Calculated properties

Q: What does r²SCAN give for AlN (P63mc) with S on 1.39% of the N sites (6.7×10²⁰ cm⁻³) (periodic array of neutral dopants, at the undoped r2SCAN lattice, site symmetry m, no spin-orbit coupling) (remark: not checked against measurements)?
A: The M$_{rms}$·V$_{cell}$ for dopant scattering of electrons (q = 0.42 Å⁻¹, states 0.50 eV from E$_c$) is 83 eV Å³.

Task: estimate the rev-vdW-DF2//r2SCAN+rVV10 result for the reaction O-H* + AlMe3 → O-AlMe2* + CH4 (first ligand exchange) on dried amorphous SiO2, with strained, exposed Si and 1.4 free OH per nm² (1.45 nm² cell) (remark: not checked against measurements; one patch of a glass that a learned potential made).
Answer: E$_{ads}$ before reaction (negative = bound) -0.86 eV, overall reaction energy, from separated reactants to separated products -2.16 eV, E(adsorbed products) − E(separated reactants), before desorption -2.24 eV and desorption energy of the gaseous product 0.08 eV

Q: What does r²SCAN give for an O atom (bonded to 2 In and 2 Ga; 2.82 Å from the defect) at interstitial H (charge -1; as H on metal; nearest metals Zn at 1.8 Å, In at 1.8 Å, Zn at 3.2 Å, Ga at 3.4 Å and Ga at 3.7 Å) in In-Ga-Zn oxide (amorphous, 4:1:1 metal atomic ratio) (remark: such values missed their lab check; a learned potential made the glass; usually not the lowest form at this charge; includes a lasting rearrangement of the glass)?
A: The NQCC C_Q for ¹⁷O is -3.76 MHz and the electric field gradient asymmetry parameter is 0.46.

Q: What does ωB97X-D3(BJ) give for the reactant complex of the gas-phase silylation WOF4 + SiH2Cl2 → WO(SiHCl2)F3 + HF (singlet)?
A: The entropy difference ΔS vs. free reactants (298 K, 1 bar) is -147.0 J/(mol K), the length of the extra tungsten-chlorine bond connecting the two reaction partners is 2.89 Å, the Mayer bond order (MBO) of the additional W–Cl bond linking the reactants is 0.22 and the Hirshfeld fragment charge (first reactant) is -0.12 e.

Q: What does HSE06 ΔSCF on r2SCAN+rVV10 geometries give for a surface Hf atom (bonded to 6 O, and to N of the adsorbate; 0.9 Å below the adsorbate-free surface's top heavy atom; one of 3 alike) beside the adsorbed product of the step Zr(NMe2)4 → Zr(NMe2)3* + NMe2* on clean monoclinic HfO$_2$(-111) surface (coverage 0.76 per nm²) (remark: its lab check passed, but had no case like this; its calibration, in a metal, may not carry over; the product may have lower forms; less sure for a transition metal in a compound)?
A: The Hf 4f7/2 binding energy (referenced to the vacuum level of the adsorbate-free surface, calibrated to one measured line) is 21.52 eV.

Q: What does harmonic transition-state theory on rev-vdW-DF2 give for CH$_3$CH$_2$OH(a) → CH$_2$CH$_2$OH(a) + H(a) on Ir(111) precovered with 1.9 hexafluoroacetylacetonato ligands/nm² (1.61 nm² cell, hfac: hexafluoroacetylacetonate) (remark: this method missed its lab check on clean surfaces' barriers; any barrier to entering the layer is left out)?
A: The log10 of the reactive sticking coefficient at 300 °C, neglecting site blocking by the layer is -0.9.

Task: estimate the r2SCAN+rVV10//rev-vdW-DF2 result for CHOH adsorbed on the Ru(0001) surface precovered with 11.8 × 10^14 F atoms/cm² (1.02 nm² cell) (remark: the same calculation in rev-vdW-DF2 missed its lab check on clean surfaces; an adsorbed state may be short-lived).
Answer: E$_{ads}$ − E$_{ads}$(clean surface), positive if weaker 0.12 eV

Task: estimate the DD-PBE0 on HSE06 geometries result for a pair made of a copper dopant on a zinc site and a sodium dopant on a zinc site in wurtzite OZn [P6$_3$mc] (charge 0, spin 1, about Cs symmetry, nucleus: O with 1 Cu at 1.84 Å, 2 Zn at 1.97 Å and 1 Na at 2.25 Å, 1.84 Å from the atom with the most spin) (remark: the sign means little, as η is near 1).
Answer: ¹⁷O quadrupolar coupling constant C$_Q$ -5.05 MHz